First-principles data

According to ωB97X-D3(BJ), gaseous TiCl3(Me-amd)⁺ (doublet, cation of: trichloro(N,N'-dimethylacetamidinato)titanium) has a zero-point energy of 3.691 eV.

At the ωB97X-D3(BJ) level, gaseous Fe(C2Me2)(CO)4 (name: (2-butyne)tetracarbonyliron) shows a zero-point energy of 3.303 eV.

According to ωB97X-D3(BJ), gaseous GeMe3(dmp) (name: (3-dimethylaminopropyl)trimethylgermane) has a zero-point energy of 7.613 eV.